First-principles data

We ran PBEsol on r²SCAN geometries on iridium interstitial in amorphous Sc2O3 (charge state q = +1, electron chemical potential at midgap, average over the cells' most stable sites) (remark: not checked against measurements; a learned potential made the glass) and found that its solution energy referenced to bulk Ir is 2.60 eV and its formation energy with μ_Ir set to the energy of an isolated Ir atom is -5.78 eV.
We ran PBEsol on r²SCAN geometries on gallium interstitial in amorphous Cu50Zr50 (geometry-optimized from the largest cavities, site average) (remark: not checked against measurements; a learned potential made the glass) and found that its solution energy referenced to bulk Ga is -0.56 eV.
When Cr_Si in cubic RuSi in Pm-3m, no. 221 is calculated with RPBE on r²SCAN geometries (remark: not checked against measurements), the defect formation energy of dissolved Cr, chemical potentials fixed by bulk Cr and bulk Si is 0.86 eV.
We ran DFT (r2SCAN) on Bi on C's site in ZrC in Fm-3m (rich limits set by the pure elements or spontaneous vacancies, ignoring other compounds) (remark: not checked against measurements) and found that its Bi impurity formation energy in the Zr-rich limit, referenced to bulk Bi is 5.65 eV and its Bi impurity formation energy in the C-rich limit, referenced to bulk Bi is 6.80 eV.
We ran r²SCAN+rVV10 on one Kr atom in Si22C22O33H66 supercell representing low-k OSG (SiCOH) with one terminal methyl per Si (deepest energy well in a single cell, centered 2.84 Å from the closest atom of the undisturbed matrix, with a closest contact of 2.95 Å between Kr and H) (remark: not checked against measurements; the glass is a bond-switching model) and found that its incorporation energy relative to the isolated gas species (negative if bound) is -0.25 eV and its E_sol(with ZPE) − E_sol(without ZPE) is 0.01 eV.
When S_i in trigonal Ta2N in P-31m, no. 162 (ground-state site, kick-out geometry with S on the N site, S neighbors: 6 Ta and 1 N, matrix N shifted off-lattice, S source: H2S, by-product: H2) is calculated with DFT (r2SCAN) (remark: not checked against measurements; the lowest interstitial has a host atom off its site, which may take a high barrier to reach; in the undisturbed crystal it would dissolve less, bind to vacancies more strongly and perhaps move faster), the E_sol (no ZPE) is 2.97 eV and the solution energy E_sol including zero-point energy is 2.92 eV.
We ran DFT (r2SCAN) on Ir_Au in cubic AuAl2 in Fm-3m, no. 225 (remark: not checked against measurements) and found that its defect formation energy of dissolved Ir, chemical potentials fixed by bulk Ir and bulk Au is -1.11 eV.
When K_V in hexagonal VN in P-6m2, no. 187 is calculated with PBEsol on r²SCAN geometries (remark: not checked against measurements; a structure wasn't relaxed in its final electronic state), the defect formation energy of dissolved K, chemical potentials fixed by bulk K and bulk V is 9.98 eV.
We ran optB86b-vdW on r²SCAN geometries on Bi_Mo in tetragonal Mo2N in I4_1/amd, no. 141 (remark: not checked against measurements; the host's order may not be its lowest; the perfect host can distort, which makes this less sure; may not be converged with the cell's size) and found that its defect formation energy of dissolved Bi, chemical potentials fixed by bulk Bi and bulk Mo is 3.68 eV.
When beryllium interstitial in amorphous Ti47N33O20 (geometry-optimized from the largest cavities, site average) is calculated with PBEsol on r²SCAN geometries (remark: not checked against measurements; a learned potential made the glass; the glass settled further at some sites), the solution energy referenced to bulk Be is -0.36 eV.
We ran optB86b-vdW on r²SCAN geometries on Sb_Os in cubic OsAl in Pm-3m, no. 221 (element-rich limits at μi = μi(pure element) or where a vacancy formation energy reaches zero, other compounds neglected) (remark: not checked against measurements) and found that its Sb impurity formation energy in the Os-rich limit, referenced to bulk Sb is 1.76 eV and its Sb impurity formation energy in the Al-rich limit, referenced to bulk Sb is 1.02 eV.
When Ca_Zr in cubic ZrN in Fm-3m, no. 225 (element-rich limits at μi = μi(pure element) or where a vacancy formation energy reaches zero, other compounds neglected) is calculated with PBEsol on r²SCAN geometries (remark: not checked against measurements), the Ca impurity formation energy in the Zr-rich limit, referenced to bulk Ca is 0.60 eV and the Ca impurity formation energy in the N-rich limit, referenced to bulk Ca is -2.37 eV.
When B bound to the Ti vacancy in hexagonal Ti5Si3 in P6_3/mcm, no. 193 (the lowest of the inequivalent Ti sites, B next to 1 Si and 8 Ti, one Si atom moved from its own site to a site of Ti, including the vacancy's formation, B taken from B2H6 with release of H2, removed Ti referred to the pure element) is calculated with RPBE on rescaled r²SCAN geometries (remark: not checked against measurements; a site further from the vacancy may bind it more), the E_sol (no ZPE) is 2.78 eV and the energy of solution corrected for zero-point vibrations using r2SCAN frequencies is 2.43 eV.
When iridium interstitial in amorphous ZnSnO3 (charge state q = +3, electron chemical potential at midgap, average over the cells' most stable sites) is calculated with HSE06 on r²SCAN geometries (remark: not checked against measurements; a learned potential made the glass), the formation energy with μ_Ir set to the energy of an isolated Ir atom is -6.93 eV.
We ran r²SCAN+rVV10 on rescaled r²SCAN geometries on Ar bound to the N vacancy in cubic HfN in Fm-3m, no. 225 (6 Hf and 12 N around Ar, counting the energy to form the vacancy, Ar dissolved from its own gas, removed N placed in a pure N reservoir) (remark: not checked against measurements) and found that its E_sol (no ZPE) is 13.34 eV and its energy of solution corrected for zero-point vibrations using r2SCAN frequencies is 13.38 eV.
When an extra Ni atom in amorphous Zn2SiO4 (charge -1, Fermi level at mid-gap, mean over cells' lowest sites) is calculated with PBEsol on r²SCAN geometries (remark: not checked against measurements; a learned potential made the glass), the solution energy referenced to bulk Ni is 3.15 eV and the formation energy with μ_Ni set to the energy of an isolated Ni atom is -2.31 eV.